According to GGA-PBEsol, trigonal MgCdZn₄O₆ (space group P3m1, trigonal) has a bulk modulus B of 131 GPa. At the GGA-PBEsol level, L12 Ni₃Si shows a bulk modulus B of 249 GPa. At the DFT-LDA level, trigonal LiInTe₂ (space group P3m1, trigonal) shows a bulk modulus B of 27 GPa. At the GGA-PBEsol level, rhombohedral Pb₂STe (space group R-3m, rhombohedral) shows a bulk modulus B of 52 GPa. According to PET-OMat-S (machine-learned potential), MoZrN2 (space group P4/mmm) has a bulk modulus B of 272 GPa. At the PET-MAD-S 1.6 (machine-learned potential) level, tetragonal ZrSiN₂ (space group P4/mmm, tetragonal) shows a bulk modulus B of 199 GPa. At the PET-OMat-S (machine-learned potential) level, trigonal TaSiC₂ (space group P3m1, trigonal) shows a bulk modulus B of 194 GPa. At the MACE-MPA-0 (machine-learned potential) level, tetragonal Mn₆AgNi (space group P4/mmm, tetragonal) shows a bulk modulus B of 88 GPa. According to PET-MAD-S 1.6 (machine-learned potential), orthorhombic InGa₂P₃ (space group Imm2, orthorhombic) (at 1 GPa) has a bulk modulus B of 78 GPa. At the GGA-PBE level, tetragonal TaNbTe₈ (space group P422, tetragonal) shows a bulk modulus B of 33 GPa. At the PBE+D3(BJ) level, TiSnS3Se (space group P3m1) shows a bulk modulus B of 39 GPa. At the PW91 level, B2 IrAl shows a bulk modulus B of 232 GPa. According to EAM (force field), PdFe (space group C2/m) has a bulk modulus B of 177 GPa. At the GGA-PBEsol level, B2 ZnAg shows a bulk modulus B of 114 GPa. At the AM05 level, cubic CdSe (space group F-43m, cubic) shows a bulk modulus B of 49 GPa. Experiment gives CdSe (P63mc) a bulk modulus of 53 GPa. At the MACE-MPA-0 (machine-learned potential) level, cubic BaTiO₃ (space group Pm-3m, cubic) (started as Pm-3m) shows a bulk modulus B of 172 GPa. When it is measured, the bulk modulus is 200 GPa (cubic perovskite).